Within r2SCAN+D3(BJ), ZrAs2O6F2 (P-3m1) (uniaxial [0001] strain of +1.2%) (remark: doubtful: it relaxed to a cell whose proportions differ from the given one's by over 8%) is found to have an elastic strain energy of -0.166 meV/atom and a σ_uniaxial (tensile > 0) of 0.107 GPa.

Ta6CrOsRu4 (Immm) was studied in DFT (LDA), where its mean density of states in a window of roughly ±0.4 eV centred on EF equals 0.889 states/eV per atom.

C4Te6 (P21/c) was studied in HSE06+D3(BJ), where its calculated minimum direct energy gap equals 0.943 eV and its optical transition energy (median) equals 2.917 eV.

Ca2Pd4AgSb3 (P-4m2) was studied in DFT-r2SCAN, where its atomic volume equals 22 Å³ per atom.

Within DFT-PBEsol, ZnTe (P63/mmc) (at 6 GPa) is found to have a lattice constant a of 4.388 Å, a lattice parameter c of 6.013 Å, a density of 6.392 g cm⁻³, a mean nearest-neighbour (NN) spacing of 2.533 Å, a shortest bond length from Te to its first coordination sphere of 2.533 Å and a longest center-to-vertex distance in the Te coordination polyhedron of 2.533 Å. Experiment gives ZnTe (zincblende, F-43m) at ambient pressure a density of 5.636 g/cm³.

Ga3B5N5P3 (P3m1) was studied in rev-vdW-DF2, where its atomic volume equals 11 Å³ per atom.

Within DFT-PBEsol, In5PAs4 (R-3m) is found to have an atomic volume of 22 Å³ per atom.

Within DFT-HSE06, Al3PtAu2 (P4/mmm) (remark: without LO-TO splitting) is found to have an ω_max(Γ) of 322 cm⁻¹.